Calculated properties

Task: estimate the r2SCAN result for an ordered substitutional alloy with Si occupying 1/16 of the Ru sites in Ru in P63/mmc (neutral Ru15Si cell of symmetry P-6m2, in tension along [0001], other stresses relaxed) (remark: run without spin, though a magnetic state lies lower at the highest stress).
Answer: volumetric strain at a tensile strain of 1% 0.5 %, volumetric strain at a tensile strain of 2.5% 1.3 %, volumetric strain at a tensile strain of 5% 2.7 %, volumetric strain at a tensile strain of 7.5% 4.2 %, volumetric strain at a tensile strain of 8.8% 4.9 % and volumetric strain at a tensile strain of 10% 5.7 %

Task: estimate the r2SCAN result for BN in P63mc (wurtzite structure, in shear on (10-10) along [-12-10], other stresses relaxed).
Answer: ΔV/V0 at shear strain γ = 1.4% 0.0 %, ΔV/V0 at shear strain γ = 3.5% 0.1 %, ΔV/V0 at shear strain γ = 7% 0.2 %, ΔV/V0 at shear strain γ = 10.5% 0.5 %, ΔV/V0 at shear strain γ = 14% 0.9 % and ΔV/V0 at shear strain γ = 17.5% 1.5 %

Q: What does r2SCAN give for TaN in P-62m (ε-phase structure, in tension along [2-1-10], other stresses relaxed)?
A: The volumetric strain at a tensile strain of 1% is 0.5 %, the volumetric strain at a tensile strain of 2.5% is 1.3 %, the volumetric strain at a tensile strain of 5% is 2.6 %, the volumetric strain at a tensile strain of 7.5% is 4.0 %, the volumetric strain at a tensile strain of 10% is 5.4 % and the volumetric strain at a tensile strain of 12.5% is 6.8 %.

Q: What does r2SCAN give for TaC in Fm-3m (in shear on (110) along [1-10], other stresses relaxed)?
A: The ΔV/V0 at shear strain γ = 1.4% is 0.0 %, the ΔV/V0 at shear strain γ = 3.5% is 0.2 % and the ΔV/V0 at shear strain γ = 7% is 0.8 %.

Task: estimate the r2SCAN result for ZnS in F-43m (in tension along [110], other stresses relaxed).
Answer: volumetric strain at a tensile strain of 15% 4.2 %, volumetric strain at a tensile strain of 17.5% 4.3 %, volumetric strain at a tensile strain of 20% 4.4 %, volumetric strain at a tensile strain of 22.5% 4.1 %, volumetric strain at a tensile strain of 25% 3.7 % and volumetric strain at a tensile strain of 27.5% 3.3 %

Q: What does r2SCAN give for SiO2 in P42/mnm (rutile-type structure, in tension along [110], other stresses relaxed) (remark: past the first instability in r2SCAN)?
A: The volumetric strain at a tensile strain of 5% is 4.2 %, the volumetric strain at a tensile strain of 7.5% is 6.5 %, the volumetric strain at a tensile strain of 10% is 8.9 %, the volumetric strain at a tensile strain of 12.5% is 11.5 %, the volumetric strain at a tensile strain of 15% is 14.2 % and the volumetric strain at a tensile strain of 17.5% is 17.0 %.

Task: estimate the r2SCAN result for InAs in F-43m (in tension along [210], other stresses relaxed).
Answer: volumetric strain at a tensile strain of 1% 0.4 %, volumetric strain at a tensile strain of 2.5% 0.9 %, volumetric strain at a tensile strain of 5% 1.9 %, volumetric strain at a tensile strain of 7.5% 2.8 %, volumetric strain at a tensile strain of 10% 3.7 % and volumetric strain at a tensile strain of 12.5% 4.5 %

Task: estimate the r2SCAN result for Rh2Si in Pnma (Co2Si-type structure, axes b < a < c, in tension along [001], other stresses relaxed).
Answer: volumetric strain at a tensile strain of 1% 0.1 %, volumetric strain at a tensile strain of 2.5% 0.2 %, volumetric strain at a tensile strain of 5% 0.7 %, volumetric strain at a tensile strain of 7.5% 1.4 %, volumetric strain at a tensile strain of 10% 2.0 % and volumetric strain at a tensile strain of 12.5% 2.6 %

Task: estimate the r2SCAN result for BeTe in F-43m (in shear on (111) along [11-2], other stresses relaxed).
Answer: ΔV/V0 at shear strain γ = 1.4% 0.0 %, ΔV/V0 at shear strain γ = 3.5% 0.0 %, ΔV/V0 at shear strain γ = 7% 0.0 %, ΔV/V0 at shear strain γ = 10.5% 0.0 %, ΔV/V0 at shear strain γ = 14% -0.1 % and ΔV/V0 at shear strain γ = 17.5% -0.2 %

Q: What does r2SCAN give for Mo3Si in Pm-3n (Cr3Si-type structure, in tension along [100], other stresses relaxed)?
A: The volumetric strain at a tensile strain of 15% is 8.7 % and the volumetric strain at a tensile strain of 17.5% is 10.0 %.